Hg2SnSiAs4 in No. 82, at 300 K by r²SCAN+rVV10 → frequency below which heat is carried in 100 nm grains (50%) 39 cm-1, frequency below which heat is carried in 100 nm grains (90%) 95 cm-1
MgTiRhAl in No. 216, at 600 K by r²SCAN → frequency below which heat is carried in 100 nm grains (50%) 96 cm-1, frequency below which heat is carried in 100 nm grains (90%) 232 cm-1
Ba3GeO5 in P4/ncc, at 300 K by r²SCAN → frequency below which heat is carried in 100 nm grains (50%) 50 cm-1, frequency below which heat is carried in 100 nm grains (90%) 317 cm-1
CsCu3S2 in P-3m1, at 300 K by r²SCAN+rVV10 → frequency below which heat is carried in 100 nm grains (50%) 41 cm-1, frequency below which heat is carried in 100 nm grains (90%) 83 cm-1
MnTe2S6 in No. 12, at 300 K by r²SCAN+rVV10 → frequency below which heat is carried in 100 nm grains (50%) 59 cm-1, frequency below which heat is carried in 100 nm grains (90%) 136 cm-1
D022 TiAl3 in No. 139, at 300 K by r²SCAN → frequency below which heat is carried in 100 nm grains (50%) 222 cm-1, frequency below which heat is carried in 100 nm grains (90%) 301 cm-1
Sm4Si2O7S3 in No. 141, at 300 K by r²SCAN → frequency below which heat is carried in 100 nm grains (50%) 57 cm-1, frequency below which heat is carried in 100 nm grains (90%) 228 cm-1
AlSe in No. 186, at 300 K by r²SCAN+rVV10 → frequency below which heat is carried in 100 nm grains (50%) 86 cm-1, frequency below which heat is carried in 100 nm grains (90%) 121 cm-1
CaMnSiO4 in No. 62, at 600 K by r²SCAN+U → frequency below which heat is carried in 100 nm grains (50%) 79 cm-1, frequency below which heat is carried in 100 nm grains (90%) 398 cm-1
CaGeO3 garnet, at 300 K by r²SCAN → frequency below which heat is carried in 100 nm grains (50%) 71 cm-1, frequency below which heat is carried in 100 nm grains (90%) 189 cm-1
Cs2PdI2Br4 in No. 139, at 300 K by r²SCAN+rVV10 → frequency below which heat is carried in 100 nm grains (50%) 28 cm-1, frequency below which heat is carried in 100 nm grains (90%) 57 cm-1
rhodonite (MnSiO3) in No. 2, at 600 K by r²SCAN+U → frequency below which heat is carried in 100 nm grains (50%) 64 cm-1, frequency below which heat is carried in 100 nm grains (90%) 508 cm-1
K2PrBr5 in Pnma, at 300 K by r²SCAN+rVV10 → frequency below which heat is carried in 100 nm grains (50%) 28 cm-1, frequency below which heat is carried in 100 nm grains (90%) 96 cm-1
Gd2TeS2 in No. 164, at 600 K by r²SCAN+rVV10 → frequency below which heat is carried in 100 nm grains (50%) 57 cm-1, frequency below which heat is carried in 100 nm grains (90%) 120 cm-1
Mg6MnS8 in Fm-3m, at 300 K by r²SCAN → frequency below which heat is carried in 100 nm grains (50%) 112 cm-1, frequency below which heat is carried in 100 nm grains (90%) 253 cm-1
beta-AlH3, at 600 K by r²SCAN → frequency below which heat is carried in 100 nm grains (50%) 123 cm-1, frequency below which heat is carried in 100 nm grains (90%) 240 cm-1
LiLa2SbO6 in P21/c, at 300 K by r²SCAN → frequency below which heat is carried in 100 nm grains (50%) 57 cm-1, frequency below which heat is carried in 100 nm grains (90%) 210 cm-1
Zn3BeS4 in No. 160, at 300 K by r²SCAN → frequency below which heat is carried in 100 nm grains (50%) 79 cm-1, frequency below which heat is carried in 100 nm grains (90%) 169 cm-1
NiIn2SnO6 in No. 146, at 600 K by r²SCAN+U → frequency below which heat is carried in 100 nm grains (50%) 78 cm-1, frequency below which heat is carried in 100 nm grains (90%) 201 cm-1
Sr2NiTeO6 in P21/c, at 600 K by r²SCAN+U → frequency below which heat is carried in 100 nm grains (50%) 71 cm-1, frequency below which heat is carried in 100 nm grains (90%) 431 cm-1
Li3AsO4 in No. 31, at 600 K by r²SCAN → frequency below which heat is carried in 100 nm grains (50%) 100 cm-1, frequency below which heat is carried in 100 nm grains (90%) 277 cm-1
CuU3O10 in No. 2, at 300 K by r²SCAN → frequency below which heat is carried in 100 nm grains (50%) 57 cm-1, frequency below which heat is carried in 100 nm grains (90%) 295 cm-1
Cs3Fe2Br9 in P63/mmc, at 300 K by r²SCAN+U+rVV10 → frequency below which heat is carried in 100 nm grains (50%) 25 cm-1, frequency below which heat is carried in 100 nm grains (90%) 58 cm-1
ZrP2S6 in No. 84, at 600 K by r²SCAN → frequency below which heat is carried in 100 nm grains (50%) 41 cm-1, frequency below which heat is carried in 100 nm grains (90%) 160 cm-1
RbGd2CuS4 in No. 63, at 300 K by r²SCAN → frequency below which heat is carried in 100 nm grains (50%) 57 cm-1, frequency below which heat is carried in 100 nm grains (90%) 104 cm-1
Sr3SiP4 in No. 62, at 600 K by r²SCAN → frequency below which heat is carried in 100 nm grains (50%) 46 cm-1, frequency below which heat is carried in 100 nm grains (90%) 125 cm-1
Ca3MgMnO6 in R-3c, at 300 K by r²SCAN+U → frequency below which heat is carried in 100 nm grains (50%) 119 cm-1, frequency below which heat is carried in 100 nm grains (90%) 309 cm-1
wurtzite-derived Mg2SbN3 in No. 36, at 600 K by r²SCAN → frequency below which heat is carried in 100 nm grains (50%) 104 cm-1, frequency below which heat is carried in 100 nm grains (90%) 277 cm-1
Y2TeSe2 in No. 71, at 600 K by r²SCAN+rVV10 → frequency below which heat is carried in 100 nm grains (50%) 69 cm-1, frequency below which heat is carried in 100 nm grains (90%) 153 cm-1
BSeF in P3m1, at 600 K by r²SCAN+rVV10 → frequency below which heat is carried in 100 nm grains (50%) 81 cm-1, frequency below which heat is carried in 100 nm grains (90%) 163 cm-1
NaBiCu2F8 in I422, at 300 K by r²SCAN → frequency below which heat is carried in 100 nm grains (50%) 47 cm-1, frequency below which heat is carried in 100 nm grains (90%) 226 cm-1
NiPtGeO6 in No. 163, at 300 K by r²SCAN+U → frequency below which heat is carried in 100 nm grains (50%) 90 cm-1, frequency below which heat is carried in 100 nm grains (90%) 191 cm-1